Compound & Symmetry & System & Theory & Remark & Ground-state charge of the core-segregated defect with E$_{F}$ at the middle of the band gap [e] & Most stable charge state in the bulk with the Fermi level at mid-gap [e] & Fermi level above the bulk VBM at which the defect at the core changes between charge states 0 and -1 [eV] & Bulk defect level (+2/0) above E$_{v}$ [eV] \\
\hline
silicon (Si) & Fd$\bar{3}$m & Ge interstitial at the 90° Shockley partial dislocation, Burgers vector 1/6⟨112⟩, line along ⟨110⟩, glide plane (111), core structure: glide set, with the single-period reconstruction, one defect per 15.4 Å of line & HSE06 on r²SCAN geometries & not checked against measurements & 0.00 & 2 & 0.82 & 0.63 \\